Calculated properties

Crystal & Space group & Functional & Width of the hyperbolic region [eV] & Interband ε_2 averaged over 800–2500 nm \\
\hline
Ta-V-Pt compound TaVPt2 & P4/mmm, No. 123 & r²SCAN & 0.00 & 40 \\
copper zinc silicide (Cu6ZnSi) & P-6m2, No. 187 & r²SCAN & 0.00 & 46 \\
Mg-In-Ga compound Mg2InGa6 & Immm, No. 71 & r²SCAN & 0.00 & 49 \\
lanthanum nickel palladium silicide (La2Ni4PdSi3) & P-4m2, No. 115 & r²SCAN & 0.00 & 30 \\
Mg2BiSe & R-3m & r²SCAN & 1.00 & 1.4 \\
Mg5Pt4Ag & P4/mmm & r²SCAN & 0.00 & 30 \\
VRu2Pt & P4/mmm & r²SCAN & 0.00 & 66 \\
nickel boride (Ni2B) & Pnma, No. 62 & r²SCAN & 0.00 & 39 \\